{"compound": "clean AlAs(110)", "system": "neutral Be atom on Al's site, 1.36 nm² cell", "method": "r2SCAN+rVV10", "net atomic charge of Be from Bader analysis, top layer [e]": 1.58, "Bader atomic charge of Be in layer 2 [e]": 1.58, "net atomic charge of Be from Bader analysis, third layer [e]": 1.57, "net Bader charge on the Be atom, fourth atomic layer [e]": 1.58, "QTAIM charge of the Be atom in the sixth atomic layer [e]": 1.58}